| formula | space group | case | method | remark | result |
|---|---|---|---|---|---|
| monoclinic Ga$_2$Si$_2$O$_7$ | C2/m | - | DFT (PBEsol) | - | mean electronic relative permittivity 3.463; long-wavelength refractive index (mean over directions) 1.861 |
| rhombohedral ordered In$_{0.75}$Ga$_{0.25}$Se | R3m | substitutional Br on the Se site (site 3 of 4), 1/16 substitution | SOGGA11 | doubtful: it includes the strain energy of another functional's geometry | substitution energy 1.12 eV |
| monoclinic ordered PbS$_{0.2}$Te$_{0.8}$ | C2/m | - | GAM | doubtful | electron effective mass 0.15 m_e |
| orthorhombic HfAuIn(001) | Cmcm | 5.1 Å thick film | mBEEF | - | work function 4.03 eV |
| BiNbO4 | I41/a | (001) surface, 8.4 Å film | DFT (PBEsol) | - | surface energy 0.60 J/m2 |
| InAl4Sb5 | I-4m2 | (100) surface, 8.8 Å film | hybrid DFT (HSE06) | - | electron affinity 3.91 eV |
| monoclinic Y$_2$Hf$_2$N$_3$(010) | C2/m | 5.0 Å thick film | DFT (r2SCAN) | - | mean distance to the nearest neighbour 2.163 Å; distance between the film's outermost nuclei 3.471 Å; shortest distance between two atoms 2.052 Å |
| monoclinic PdAgS$_4$ | P2/c | neutral Pd monovacancy, 24 atoms/cell | hybrid DFT (HSE06) | doubtful: the cell's symmetry or starting geometry may have kept it from a lower structure | density of states within about 0.4 eV of the Fermi level 0.374 states/eV per atom |
| hexagonal CaY$_3$(10$\bar{1}$1) | P6$_3$/mmc | 8.5 Å thick film | DFT (r2SCAN) | - | work function 2.99 eV |
| delta′-Ti$_2$N | I4$_1$/amd | substitutional Sb on the Ti site, 1/20 substitution | hybrid DFT (HSE06) | doubtful: it includes the strain energy of another functional's geometry | substitution energy 4.66 eV |
| MgPt5Al2 | I4/mmm | (100) surface, 8.0 Å film | DFT (r2SCAN) | - | density of states within about 0.2 eV of the Fermi level 0.417 states/eV per atom |
| hexagonal MgCuP(11$\bar{2}$0) | P6$_3$mc | 3.9 Å thick film | HSE12s | - | calculated smallest direct gap 0.867 eV |
| trigonal TiSn$_2$PtS$_8$ | P$\bar{3}$m1 | substitutional I on the S site (site 2 of 4), 1/24 substitution | rev-vdW-DF2 | - | calculated widest gap near the Fermi level 0.435 eV; calculated gap between filled and empty levels 0.000 eV |
| tetragonal Ni$_2$AuCu(110) | P4mm | 5.7 Å thick film | DFT (r2SCAN) | - | density of states within about 0.2 eV of the Fermi level 0.680 states/eV per atom; spin polarisation near the Fermi level -55.42 %; largest spin moment on one atom 0.765 μB |
| monoclinic La$_3$Co$_2$Ni$_4$(010) | C2/m | 5.9 Å thick film | DFT (r2SCAN) | - | work function 3.18 eV |
| tetragonal PdCuZnAl(110) | P4mm | 10.7 Å thick film | hybrid DFT (HSE06) | - | work function 4.67 eV |